Calculated properties

Formula  Symmetry  Method  Remark  Energy of mixing from Cd5HgS3Te3 and Cd5HgS3Se3 in the Cm structure [meV/atom]
monoclinic Cd5HgS3Te2Se  Cm  optPBE-vdW  doubtful: it includes the strain energy of another functional's geometry  -4.299